Simulation summary

Formula; Space group; System; Method; Result
Ti36Be; #164; spin polarization neglected; r2SCAN; atomic volume 17.2 Å3/atom
CuAu-ordered InGaSb2; -; (100) surface plane; r2SCAN; H2O adsorption energy ΔE_ads in the molecular state from r2SCAN -0.66 eV
MnSn2O6; #60; -; r2SCAN+U+rVV10; formation enthalpy -1.91 eV/atom
ilmenite-type ZnGeO3; #148; Ga interstitial defect (Ga_{i}); the study of a defect (r2SCAN, against HSE06's band edges, with one trapped carrier's self-interaction removed); "formation energy of the defect with the Fermi level at mid-gap, under growth conditions that favour it 0.63 eV; ΔEf of the interstitial (EF at mid-gap, μ of the pure element) -0.61 eV"